bare a-InGaZnO₄, reaction MoO2Cl2 → MoO2Cl* + Cl* (dissociative adsorption), 1.16 nm² surface cell by r²SCAN+rVV10 (remark: one patch of a glass that a learned potential made; charges from the smooth valence density) → Bader charge QB (reacting Zn, TS) 1.27 e, Bader charge QB (reacting O, TS) -1.30 e, Bader charge QB (reacting Mo, TS) 2.58 e, Bader charge QB (reacting Cl, TS) -0.68 e
wurtzite-phase ZnO(0001) ALD starting surface with 5.6 bridging hydroxyls (OH) per nm², reaction O-ZnEt* + N2O → O-Zn(OEt)* + N2 (oxidant's insertion; following O-H* + ZnEt2 → O-ZnEt* + C2H6; the grafted Zn is bonded to one O and one OH of the surface), surface cell area 1.08 nm² by r²SCAN+rVV10 (remark: a structure isn't fully relaxed; the polar slab has an unscreened field) → QTAIM (Bader) charge of the reacting Zn atom at the transition state 1.24 e, QTAIM (Bader) charge of the reacting C atom at the transition state -0.14 e, QTAIM (Bader) charge of the reacting N atom at the transition state 0.06 e, QTAIM (Bader) charge of the reacting O atom at the transition state -0.62 e